ZrSe3 (P21/m), La substituting for Zr, 25% La; r2SCAN+D3(BJ); density of states within about 0.4 eV of the Fermi level: 0.348 states/eV per atom
MgGeO₃ (100) surface (C2/m, No. 12), 18.5 Å thick; DFT (PBEsol); electron affinity: 5.03 eV
Sn₂S₃Se (Pm, No. 6), 2D sheet, layer count 1; DFT-LDA (remark: doubtful: it includes the strain energy of another functional's geometry); energy of formation: -0.42 eV per atom
Mg₂CdZnTe₄ (P3m1, No. 156), neutral Zn vacancy (VZn), 32-atom host supercell; DFT (PBEsol) (remark: doubtful); net spin moment of the cell: 0.181 μB; largest spin moment on one atom: 0.024 μB
Si₃CGe₂ (100) surface (Imm2, No. 44), 5.5 Å thick; DFT (PBE); density of states within about 0.2 eV of the Fermi level: 0.400 states/eV per atom
GeSi₃O₈ (P2/m, No. 10), neutral O vacancy (VO) (site 3 of 4), 48-atom cell, chemical potentials of the pure elements; DFT (PBEsol) (remark: doubtful); defect formation energy: 6.61 eV
InGaTe₂ (P6̄m2, No. 187), Fe substituting for Ga (FeGa), site fraction 1/8; MACE-MPA-0+D3(BJ) (machine-learned potential); substitution energy: 1.64 eV
NaNO2 (Imm2), (100) surface, 5.3 Å film; DFT (PBEsol); electron affinity: 3.03 eV
wurtzite GaN (P63mc); PBE+D3(BJ); computed widest gap near the Fermi level: 1.817 eV; computed gap between filled and empty levels: 1.817 eV [measured: band gap = 3.44 eV (direct)]
CsTlClI (P4mm), (110) surface, 13.7 Å film; r2SCAN meta-GGA; electron affinity: 1.71 eV
SiC3O8 (C2); DFT (PBEsol); bulk modulus: 89 GPa
Ta₃AlSi₂C₅ (Cm, No. 8); DFT (PBE) (remark: doubtful: it includes the strain energy of another functional's geometry); energy of mixing from Ta3Si3C5 and Ta3Al3C5 in the Cm structure: 65.99 meV/atom
rock-salt YN (110) surface (Fm3̄m, No. 225), 15.6 Å thick; DFT (PBE); surface energy: 2.17 J/m²
orthorhombic Bi₂Se₃ (001) surface, 22.9 Å thick; MACE-MPA-0 (machine-learned potential); surface energy: 0.18 J/m²
tetragonal ZrO₂ (100) surface, 10.8 Å thick; DFT (PBE); electron affinity: 2.27 eV [measured: ZrO2 (phase not stated): electron affinity = 2.4 eV]
TiS₂ (P3̄m1, No. 164), 2D sheet, 3-layer stack; DFT-LDA; cleavage energy: 0.39 J/m²
SiSn (P3m1, No. 156), Al substituting for Si (AlSi) (site 2 of 3), with 16.7% aluminum; DFT (PBE); computed gap between filled and empty levels: 0.000 eV
HfZrNbS₆ (Cm, No. 8), P substituting for S (PS) (next to 1 Nb and 2 Zr), with 5.56% phosphorus; PBE+D3(BJ); lattice constant a: 12.89 Å; lattice constant b: 3.508 Å; lattice constant c: 8.355 Å; mean distance from the doped site to its 3 nearest neighbours: 2.524 Å; change in volume per atom: -0.093 %
WC-type NbN (112̄0) surface (P6̄m2, No. 187), 10.2 Å thick; optB88-vdW; density of states within about 0.2 eV of the Fermi level: 0.454 states/eV per atom
NaNO3 (C2/c), Ge substituting for N, 1 in 6; DFT (PBEsol); lattice constant a: 9.021 Å; lattice constant b: 5.194 Å; lattice constant c: 6.282 Å; mean distance from the doped site to its 3 nearest neighbours: 1.697 Å; change in volume per atom: 4.436 %
KS (P6̄2m, No. 189), neutral S vacancy (VS) (site 1 of 2), 36-atom host supercell; DFT (PBE); mean outward shift of the defect site's first shell of neighbours: -0.874 Å; largest shift of a host atom: 0.874 Å
Ni₃Zn₂Ga (110) surface (P4/mmm, No. 123), 7.9 Å thick; DFT (PBE); surface energy: 1.40 J/m²
alpha-quartz SiO₂ (0001) surface (P3₁21, No. 152), 5.5 Å thick; DFT-LDA; ionization potential: 8.51 eV [measured: SiO2 (amorphous): ionisation energy = 9.4 eV]
MgSiO₃ (C2/m, No. 12); MACE-MPA-0 (machine-learned potential); elastic Debye temperature: 637.5 K [measured: MgSiO3 (phase not stated): Debye temperature = 710 K]